DFT results

At the r2SCAN meta-GGA level, In-doped Σ3 (111)[11̄0] symmetric tilt grain boundary in bcc Mo (substituted for the most compressed Mo atom, one solute atom per 0.69 nm² of grain boundary) (remark: this method missed its lab check) shows a segregation energy from substitutional solution in bulk molybdenum (negative when the solute is bound) of -0.10 eV.